DFT results

According to WC, Ba$_{2}$ScNbO$_{6}$ in Amm2 ((010) biaxial strain, ε = -1.5%) (remark: doubtful) has a hole mass (harmonic mean over directions) of 1.652 m_e.
At the r2SCAN+rVV10 level, C$_{6}$H$_{8}$Br$_{2}$N$_{2}$Ni in P2/c (remark: doubtful) shows a hole mass (harmonic mean over directions) of 2.892 m_e.
At the r2SCAN+D3(BJ) level, ZrSn$_{2}$Se$_{3}$S$_{3}$ in R3 shows a hole mass (harmonic mean over directions) of 0.454 m_e.
At the mBJ level, Ba$_{2}$ZnTeO$_{6}$ in R$\bar{3}$m (remark: doubtful) shows a hole mass (harmonic mean over directions) of 2.063 m_e.